DFT results

| Crystal | Space group | Case | Method | Remark | Result |
|---|---|---|---|---|---|
| MgRuO₄ (magnesium ruthenium oxide) | - | film, in (001) orientation,, about 10 Å thick (on the ordered crystal's own axes), with Se for the outermost O | BLYP | - | work function 5.2 eV |
| tetragonal intermetallic ScTiNi₂(1 1 0) surface | P4/mmm | 6.4 Å film | MACE-MPA-0 (machine-learned potential) | - | surface energy 1.4 J/m² |
| LiNbO2 | P63/mmc | Re substituting for Nb, 1 in 8 | LDA+U | doubtful: the moment doesn't fit the electron count, so bands are partly filled on this k-mesh | net spin moment of the cell 0.606 μB; largest spin moment on one atom 0.202 μB |
| NaFeS2O8 | C2/m | neutral S vacancy, 36-atom cell | r²SCAN | not the ground state | mean outward shift of the defect site's first shell of neighbours -0.228 Å; largest shift of a host atom 1.454 Å |
| triclinic CsMnTe₂ (cesium manganese telluride) | P1̄ | neutral Te vacancy defect (3-fold site), 32-atom cell, from the pure elements | N12 | doubtful: it includes the strain energy of another functional's geometry | defect formation energy 1.5 eV |
| orthorhombic Ta₂W₃C₅ (tantalum tungsten carbide) | Amm2 | neutral W vacancy defect (site 2 of 2), 30-atom cell, from the pure elements | BLYP | doubtful: it includes the strain energy of another functional's geometry | defect formation energy 4.0 eV |
| cubic intermetallic TiNiCuAl(1 1 0) surface | F4̄3m | 6.2 Å film | PBEsol+DMFT | - | largest lasting moment of a d shell in the paramagnet 0.341 μB; largest instantaneous moment of a d shell 1.684 μB; mass enhancement of the quasiparticles 1.234 |
| trigonal NaLi₂LaP₂ (sodium lithium lanthanum phosphide) | P3̄m1 | substitutional Hg impurity at the Li site, 1 in 18 | r²SCAN | - | lattice constant a 4.320 Å; lattice constant c 7.175 Å; mean distance from the doped site to its 7 nearest neighbours 2.830 Å; change in volume per atom 0.659 % |
| trigonal LaH₆P₃O₁₂ | P3 | substitutional As impurity at the P site, 1 in 9 | SevenNet-l3i5+D3(BJ) (machine-learned potential) | - | substitution energy 3.9 eV |
| monoclinic Ni₃AgSn₂Sb (nickel silver tin antimonide) | Cm | (0 1 0)-oriented surface, 8.2 Å film | LDA | - | work function 4.8 eV |
| rhombohedral calcium ruthenium trioxide(112̄0) surface | R3̄c | 8.2 Å film | SevenNet-l3i5 (machine-learned potential) | - | surface energy 1.0 J/m² |
| tetragonal Hf₄Se (hafnium selenide) | I4̄2d | (1 0 0)-oriented surface, 4.1 Å film | HSE06 | - | density of states within about 0.2 eV of the Fermi level 0.612 states/eV per atom |
| orthorhombic MgZn₂Te₃ (magnesium zinc telluride) | C222₁ | (1 1 0)-oriented surface, 11.8 Å film | HLE16 | - | calculated band gap 2.6 eV |
| trigonal RbLiSnF₆ (rubidium lithium tin fluoride) | P312 | (112̄0)-oriented surface, 8.1 Å film | HSE06 | - | electron affinity 3.6 eV |
| trigonal Ga₂PSb(112̄0) surface | P3m1 | 8.1 Å film | HSE06 | - | ionization potential 5.3 eV |
| hexagonal intermetallic Hf₂PdAl₃ | P6₃/mmc | substitutional Sn impurity at the Al site, 1 in 18 | PBEsol | - | substitution energy 0.5 eV |